DFT results

ZrFeRu4 [F-43m]; GAM; magnetic moment per atom: 1.0 μ_B/atom
Ag2Co2TeO6 [C2/m]; r2SCAN+SOC; magnetic moment per atom: 0.5 μ_B/atom
MnFePt2Ni4 [Pmm2], -0.8% isotropic strain within the (001) plane; PBEsol; magnetic moment per atom: 1.2 μ_B/atom
MnCr2GeS6 [R3], R3 order with 25% unlike pairs; PBEsol; magnetic moment per atom: 0.7 μ_B/atom
Li3NiO2 [P42/mnm]; PBEsol; magnetic moment per atom: 0.2 μ_B/atom
W3VS8 [P-6m2]; HSE06; magnetic moment per atom: 0.1 μ_B/atom
Ag5CoAl4 [P4/mmm]; optB88-vdW+SOC; magnetic moment per atom: 0.1 μ_B/atom
NbMoCo8Al2 [P3m1]; r2SCAN; magnetic moment per atom: 1.1 μ_B/atom